| formula | space group | system | functional | remark | formation energy [eV] |
|---|---|---|---|---|---|
| AgHfZr | P4/nmm | V_Zr× defect, 24-atom supercell, referenced to the pure elements | HSE | doubtful: it includes the strain energy of another functional's geometry | 2.56 |
| FePd8 | I4/mmm | neutral Pd vacancy (next to 1 Fe and 11 Pd), 27-atom cell, Fe-rich | MACE-MPA-0 (machine-learned potential) | - | 1.31 |
| AlIn2P3 | C222 | V_P× defect (next to 1 Al and 3 In), 24-atom supercell, referenced to the pure elements | SevenNet-l3i5 (machine-learned potential) | - | 2.50 |
| kononovite (FMgNaO4S) | - | Mg_S× defect, 32-atom supercell, referenced to the pure elements | r²SCAN | - | 6.45 |
| FeGa3Mg2 | P6_3/mmc | H_i× defect, 36-atom supercell, referenced to the pure elements | GGA-PBEsol | - | -0.11 |
| Mg2STe | R3m | neutral Cu interstitial, 64-atom cell, from the pure elements | MACE-MPA-0 (machine-learned potential) | - | 1.10 |
| ZrTi3V2Si6 | Pm | neutral Zr-on-V antisite (next to 8 Si, 2 Ti and 2 V), 24-atom cell, from the pure elements | rMS-RPBEl | doubtful: it includes the strain energy of another functional's geometry | 0.41 |
| Al5As3Ga2P4 | R3m | Al_As× defect (site 1 of 3), 42-atom supercell, referenced to the pure elements | r2SCAN+rVV10 | - | 3.87 |
| IrRh2Zn3Zr3 | P31m | V_Rh× defect, 27-atom supercell, referenced to the pure elements | PET-MAD-S 1.6 (machine-learned potential) | - | 2.70 |
| AgHg2I5 | P1 | neutral Ag vacancy, 32-atom cell, from the pure elements | HSE | doubtful: it includes the strain energy of another functional's geometry | 1.68 |
| F6MoSr | Fm-3m | V_Sr× defect, 32-atom supercell, referenced to the pure elements | r2SCAN+rVV10 | - | 6.98 |
| Ac2H4S | R-3m | V_S× defect, 49-atom supercell, referenced to the pure elements | HSE | doubtful: it includes the strain energy of another functional's geometry | 4.79 |